{"compound": "ScIn₂AlN₄", "space_group": "Cm, #8", "method": "PBEsol", "Debye temperature derived from elastic moduli [K]": 451.8}
{"compound": "InGaSe₃", "space_group": "R3m, #160", "method": "PET-OMat-S+D3(BJ) (machine-learned potential)", "lowest ω_opt(Γ) (< 0 if imaginary) [cm⁻¹]": 30.94}
{"compound": "ordered Zr₀.₅Ti₀.₅O₂(0 0 1) slab", "space_group": "P2/c, #13", "system": "thickness t = 7.6 Å", "method": "PBEsol", "IP [eV]": 6.2}
{"compound": "ZrTiSe2Te2", "system": "I substituting for Se (next to 2 Ti and 1 Zr) in a sheet, 8.33% I", "method": "LDA", "electron work function [eV]": 5.2}